Simulation summary

Crystal & Space group & Case & Theory & Remark & Energy of formation [eV] \\
\hline
CdHg3Te4 & R3m & neutral Te vacancy (site 3 of 4), 32-atom cell, from the pure elements & PET-MAD-S 1.6+D3(BJ) (machine-learned potential) & - & 2.00 \\
ZnSrSb$_{2}$ & P4/nmm & neutral Sb-on-Zn antisite defect ($\mathrm{Sb_{Zn}}$), 32-atom host supercell, chemical potentials taken from the elemental phases & PET-OMat-S (machine-learned potential) & - & 1.85 \\
SnAl$_{2}$ZnO$_{6}$ & R3 & neutral missing Al atom ($\mathrm{V_{Al}}$) (site 1 of 2), 40-atom host supercell, chemical potentials taken from the elemental phases & DFT-HSE06 & doubtful: it includes the strain energy of another functional's geometry & 12.76 \\
CsMgBr3 & No. 194 & neutral cesium vacancy, 30-atom supercell, elemental reference states & r²SCAN+D3(BJ) & doubtful: it includes the strain energy of another functional's geometry & 5.80 \\
Pd$_{7}$ScSr$_{2}$P$_{3}$ & I$\bar{4}$m2 & neutral missing P atom ($\mathrm{V_{P}}$) (4-fold site), 26-atom host supercell, chemical potentials taken from the elemental phases & PET-OMat-S (machine-learned potential) & - & 2.44 \\
Sc4Ga3Ge & Pmm2 & neutral Sc-on-Ga antisite (site 1 of 3), 32-atom cell, from the pure elements & r²SCAN+SOC & doubtful: it includes the strain energy of another functional's geometry & 2.54 \\
LiZnCl3 & - & neutral Li vacancy in a sheet, 40-atom cell, from the pure elements & DFT-PBEsol & - & 4.88 \\
V$_{2}$CSi & P6$_{3}$/mmc & neutral Si-on-vanadium antisite defect ($\mathrm{Si_{V}}$), 32-atom host supercell, chemical potentials taken from the elemental phases & DFT-r2SCAN & - & 3.78 \\